At the r2SCAN + SOC level, SrY2O4 (strontium yttrium oxide) in Cmcm shows a spin splitting ΔE_VB of 0.00 meV, a linear spin-splitting coefficient for holes of 0.00 eV Å, a magnitude of the conduction-band spin splitting of 0.00 meV and a conduction-band spin-splitting constant α of 0.00 eV Å.